Calculated properties

According to r²SCAN molecular dynamics, the recoil ejection of HfF from the surface of rearranged form of amorphous HfO2 with F, then modified (added HF: 1.7 per nm²) (kick along the outward normal to the group HfF as a whole, which has 4 Hf-F and 1 Hf-O bonds to the surface and whose Hf lies 1.84 Å below the highest atom, 1.19 nm² cell at 0 K, one trajectory after a recoil of 12.23 eV, the departing fragment being the kicked atoms with any ligands that hung on them, less any that have broken away) (remark: may be off, as the trajectory didn't conserve energy well; a learned potential made the glass) has a magnetic moment within the departing fragment's atomic spheres at 191.8 fs of 0.00 μB, a magnetic moment within the departing fragment's atomic spheres at 250.3 fs of 0.00 μB, a magnetic moment within the departing fragment's atomic spheres at 305.8 fs of 0.00 μB and a magnetic moment within the departing fragment's atomic spheres at 368.8 fs of 0.00 μB.

According to r²SCAN molecular dynamics, the recoil ejection of SiF from the surface of NH$_{2}$/NH-terminated a-Si$_{3}$N$_{4}$, reconstructed, then dosed with HF at 0.9 nm⁻² (single-trajectory MD, 17.08 eV recoil of the whole SiF group along the outward surface normal, 3 Si-N bonds to the surface, Si 2.60 Å below the highest atom, 1.16 nm² cell, 0 K, departing fragment including ligands taken along by the kicked atoms and excluding any that broke off) (remark: a learned potential made the glass) has a magnetic moment within the departing fragment's atomic spheres at 88.47 fs of 0.00 μB, a magnetic moment within the departing fragment's atomic spheres at 113.37 fs of 0.00 μB, a magnetic moment within the departing fragment's atomic spheres at 144.12 fs of 0.00 μB and a magnetic moment within the departing fragment's atomic spheres at 182.4 fs of 0.02 μB.

At the r²SCAN molecular dynamics level, the recoil ejection of F from the surface of α-cristobalite SiO$_{2}$(101) with a single-silanol density of 4.9 nm⁻², plus 4.9 HF/nm² (kick along the outward normal to the F atom, which has no covalent bonds to the surface and lies 1.97 Å below the highest atom, 1.63 nm² cell at 0 K, one trajectory after a recoil of 3.608 eV, the departing fragment being the kicked atoms with any ligands that hung on them, less any that have broken away) (remark: may be off, as the trajectory didn't conserve energy well) shows a magnetic moment within the departing fragment's atomic spheres at 98.86 fs of 0.00 μB, a magnetic moment within the departing fragment's atomic spheres at 115.78 fs of 0.00 μB, a magnetic moment within the departing fragment's atomic spheres at 133.27 fs of 0.00 μB, a magnetic moment within the departing fragment's atomic spheres at 151.78 fs of 0.00 μB and a magnetic moment within the departing fragment's atomic spheres at 172.07 fs of 0.00 μB.

At the r²SCAN molecular dynamics level, the recoil ejection of AlF from the surface of rearranged form of amorphous Al2O3 with OH, then modified (OH replaced by F: 5.4 per nm²) (kick along the outward normal to the group AlF as a whole with ligands that it shared with its neighbours, which has 3 Al-O and 1 F-Al bonds to the surface and whose Al lies 2.24 Å below the highest atom, 1.11 nm² cell at 0 K, one trajectory after a recoil of 21.57 eV, the departing fragment being the kicked atoms with any ligands that hung on them, less any that have broken away) (remark: a learned potential made the glass) shows a magnetic moment within the departing fragment's atomic spheres at 5.72 fs of 0.00 μB, a magnetic moment within the departing fragment's atomic spheres at 11.66 fs of 0.00 μB, a magnetic moment within the departing fragment's atomic spheres at 16.81 fs of 0.00 μB, a magnetic moment within the departing fragment's atomic spheres at 24.27 fs of 0.00 μB, a magnetic moment within the departing fragment's atomic spheres at 30.82 fs of 0.00 μB and a magnetic moment within the departing fragment's atomic spheres at 39.83 fs of 0.00 μB.

At the r²SCAN molecular dynamics level, the recoil ejection of AlF from the surface of AlN(0001) with 75% of a monolayer of F, counted per top Al atom (13.12 eV recoil along the outward surface normal applied to AlF as a unit, bridging ligands included, 3 Al-N, 1 Al-F and 1 F-Al surface bonds, Al 1.69 Å beneath the topmost atom, 1.00 nm² supercell, T = 0 K, single MD trajectory, fragment taken as the kicked atoms with any ligands carried along, less any that detached) shows a magnetic moment within the departing fragment's atomic spheres at 114.04 fs of 0.32 μB and a magnetic moment within the departing fragment's atomic spheres at 145.39 fs of 0.30 μB.